At the HSE06 hybrid DFT level, trigonal Al3AsSb2 (P3m1) (at 0.5 GPa) shows a calculated energy gap of 1.1 eV.
According to rVV10, trigonal tantalum zirconium telluride (TaZr2Te6) (P-3m1) has a calculated energy gap of 0.0 eV.
According to r2SCAN meta-GGA, Sc2S2Te (Immm) has a calculated energy gap of 1.1 eV.
At the vdW-DF3-opt1 level, monoclinic GaSeI (C2/m) shows a calculated energy gap of 0.9 eV.
At the HSE06 hybrid DFT level, PdIn (Pm-3m) (+0.75% uniaxial strain along [111]) shows a calculated energy gap of 0.0 eV. As measured, unstrained PdIn (B2, Pm-3m) has a band gap of 0 eV (a metal, no gap).
According to r2SCAN meta-GGA, cubic yttrium gallium nitride (Y3GaN) (Pm-3m) (+1.6% uniaxial strain along [001]) has a calculated energy gap of 0.0 eV.
According to HSE06+D3(BJ), MgSb2F12 (P-1) has a calculated energy gap of 7.2 eV.
According to WC, tetragonal intermetallic Ta2CoRu5 (I4/mmm) (at 1.5 GPa) has a calculated energy gap of 0.0 eV.
At the r2SCAN meta-GGA level, HfSiC2 (R3m) shows a calculated energy gap of 1.6 eV.
At the GGA-PBEsol level, rhombohedral AuGeAs (R3m) shows a calculated energy gap of 0.3 eV.
According to B3LYP, TeSe2 (C2) (-2.25% biaxial strain in the (010) plane) has a calculated energy gap of 1.6 eV.
At the HSE12s+SOC level, ZrTiCo2Cu2In2 (P-4m2) (-1.6% biaxial strain in the (110) plane) shows a calculated energy gap of 0.0 eV.
At the DD-r2SCANH level, cubic barium aluminum niobium oxide (Ba2AlNbO6) (Fm-3m) shows a calculated energy gap of 5.1 eV.
At the PBEsol+U level, rhombohedral chromium iron fluoride (CrFeF6) (R-3) (remark: not the ground state) shows a calculated energy gap of 2.4 eV.
At the GGA-PBEsol level, monoclinic BeCdHgZnS4 (Pm) shows a calculated energy gap of 1.2 eV.
According to TM, MgSiO3 post-perovskite (Cmcm) has a calculated energy gap of 5.2 eV. Measurements on MgSiO3 (enstatite, Pbca) find a band gap of 8.8 eV (300 K, normal-incidence specular reflectance).